When an O atom (bonded to 2 In, 1 Ga and 1 Zn; 3.21 Å from the defect) at an O vacancy (charge 0; the missing O was bonded to 1 Ga and 3 Zn; nearest metals Zn at 1.7 Å, Zn at 1.8 Å, Ga at 1.8 Å, Zn at 2.6 Å and In at 3.4 Å) in amorphous InGaZnO4 is calculated with r2SCAN meta-GGA (remark: not checked against measurements; a learned potential made the glass; with the core hole its sign may differ), the O 1s BE shift (initial state only) vs. mean O BE of the defect-free film is -0.32 eV and the defect-induced initial-state shift in the O 1s binding energy of the same atom is 0.01 eV.